When the reaction O-AlMeCl* + N2H4 → O-AlCl(NHNH2)* + CH4 (co-reactant's ligand exchange; following O-H* + AlMe2Cl → O-AlMeCl* + CH4; the grafted Al is bonded to one O and one OH of the surface) on α-cristobalite SiO₂(101) with a single-silanol surface concentration of 4.9 × 10¹⁴ cm⁻² (1.63 nm² cell) is calculated with HSE06-D3(BJ)//r²SCAN+rVV10 with a ωB97M-V cluster correction (remark: r2SCAN+rVV10 missed its lab check on barriers; a lower path may exist), the activation barrier (from the adsorbed state) is 1.51 eV, the transition-state energy (relative to the separated reactants) is 0.24 eV and the reverse barrier (from the adsorbed products) is 1.18 eV.

We ran harmonic transition-state theory on r²SCAN+rVV10//rev-vdW-DF2 on the reaction MoH2Cp2* → MoHCp2* + H* on Mo(321) precovered with 1.8 (Cp) per nm² (1.67 nm² cell) (remark: the same calculation in rev-vdW-DF2 missed its lab check on clean surfaces' barriers; any barrier to entering the layer is left out; may be too fast, as any rise to the separated fragments isn't counted) and found that its log10 of the reaction probability per collision from the gas (300 °C, if the layer doesn't block it) is 0.0.

We ran r²SCAN on HSE06 geometries on Nb on Zr's site next to interstitial H in monoclinic ZrO2 (P21/c) (charge -1, spin 1/2, about C1 symmetry, nucleus: O with 2 Zr at 2.03 to 2.14 Å and 1 Nb at 2.08 Å, 2.08 Å from the atom with the most spin) (remark: in a test radical the isotropic part was over 25% off the all-electron value) and found that its isotropic ¹⁷O hyperfine coupling a is 0.35 MHz and its axial ¹⁷O hyperfine coupling b (A∥ = a + 2b) is -2.90 MHz.

We ran r²SCAN+rVV10 on tricarbonyl(1,3-cyclohexadiene)ruthenium adsorbed on bare Cu(111) (coverage 1.14 per nm², intact) (remark: partly dissociated, with a bond stretched by over 18%; at best metastable, as a reacted form is lower in r2SCAN+rVV10) and found that its shortest bond from adsorbate Ru to surface Cu is 2.55 Å, its largest change in Ru-C bond length on adsorption is 1.852 Å, its largest change in C-C bond length on adsorption is -0.066 Å and its largest change in C-O bond length on adsorption is 0.020 Å.